DFT results

Q: What does PBE+U give for Gd3Ni4Si2P2 (Immm)?
A: The net magnetization is 2.0 μB/atom.

Task: estimate the PBEsol result for Fe4C2AsCl (P-6m2).
Answer: net magnetization 0.5 μB/atom